Computed values

| formula | symmetry | system | functional | remark | formation enthalpy [eV] |
|---|---|---|---|---|---|
| InAlN2 | I-42d | neutral Al-on-In antisite, 32-atom cell, from the pure elements | r²SCAN | - | -2.48 |
| SnGe2Sb2Te6 | No. 8 | neutral tellurium-site vacancy (site 6 of 6), 33-atom simulation cell, with respect to the elemental phases | r²SCAN+rVV10 | doubtful: it includes the strain energy of another functional's geometry | 2.04 |
| Ge7Si3 | Cm | neutral Si vacancy (site 1 of 2), 30-atom cell, Ge-rich | PBEsol | doubtful | 2.44 |
| HfTiB4 | P6/mmm | neutral B vacancy, 24-atom cell, from the pure elements | SCAN | doubtful: it includes the strain energy of another functional's geometry | 3.71 |
| Ta2WTiSi4 | No. 25 | neutral tantalum-site vacancy (next to 6 Si, 2 Ta and 4 W), 32-atom simulation cell, with respect to the elemental phases | LDA | doubtful: it includes the strain energy of another functional's geometry | 2.67 |
| Mg2GeSiO6 | No. 146 | neutral germanium-site vacancy, 40-atom simulation cell, with respect to the elemental phases | LDA | doubtful: it includes the strain energy of another functional's geometry | 11.02 |
| ordered W0.25Mo0.75Te2 | No. 44 | neutral tellurium-site vacancy (site 4 of 4), 24-atom simulation cell, with respect to the elemental phases | rVV10 | - | 2.72 |
| ordered W0.5Mo0.5Te2 | No. 187 | neutral molybdenum antisite on the tellurium site (next to 3 W), 24-atom simulation cell, with respect to the elemental phases | SevenNet-0 (machine-learned potential) | doubtful: it includes the strain energy of another functional's geometry | 2.21 |